Calculated properties

Formula, Space group, System, Method, Adsorption energy of S by HSE06+D4 [eV]
TbCu4Ag, "F-43m, No. 216", (111) facet, the study of adsorption in HSE06+D4 (starting from r²SCAN's structures), -3.15